Simulation summary

Formula	Space group	Theory	Hole mass (harmonic mean over directions) [m_e]
MgCd2ZnSSe3	No. 6	r2SCAN	0.376